First-principles data

According to LDA, TeSe2 (R-3m) (remark: doubtful: it includes the strain energy of another functional's geometry) has an energy relative to the C2 phase of -15.35 meV per atom.